Computed values

the gas-phase dissociation Hf(MeCp)2Me(OMe)⁻ → Hf(MeCp)2Me⁻ + OCH3 was studied in ωB97M-V//ωB97X-D3(BJ) (remark: not checked against measurements; more diffuse functions might bind the anion more; the ion is at best metastable), where its 0 K dissociation energy equals 4.13 eV. the gas-phase dissociation TiCp2Me2⁺ → TiCp2Me⁺ + CH3 was studied in ωB97M-V//ωB97X-D3(BJ) (remark: not checked against measurements), where its 0 K dissociation energy equals 0.41 eV. Within ωB97M-V//ωB97X-D3(BJ), the gas-phase dissociation AlMe2(vinyl)⁻ → AlMe(vinyl) + CH3⁻ (remark: not checked against measurements; the ion is at best metastable) is found to have a 0 K dissociation energy of 3.52 eV. the gas-phase dissociation SnMe3(SiCl3)⁺ → SnMe2(SiCl3)⁺ + CH3 was studied in ωB97M-V//ωB97X-D3(BJ) (remark: not checked against measurements), where its 0 K dissociation energy equals 1.09 eV. the gas-phase dissociation SeMe(SMe)⁻ → Se(SMe)⁻ + CH3 was studied in ωB97M-V//ωB97X-D3(BJ) (remark: not checked against measurements), where its 0 K dissociation energy equals 0.85 eV. the gas-phase dissociation Ta(NtBu)(NEtMe)2⁻ → Ta(NEtMe)2 + NtBu⁻ was studied in ωB97M-V//ωB97X-D3(BJ) (remark: not checked against measurements), where its 0 K dissociation energy equals 6.07 eV. Within ωB97M-V//ωB97X-D3(BJ), the dissociation of Ir(NH3)⁺ into Ir⁺ and NH3 in the gas phase (remark: not checked against measurements; a ground state's spin is unsure) is found to have a 0 K dissociation energy of 3.12 eV. Within ωB97M-V//ωB97X-D3(BJ), anion dissociation (PClBr2⁻ → PBr2⁻ + Cl, gas phase) (remark: not checked against measurements) is found to have a 0 K dissociation energy of 2.99 eV.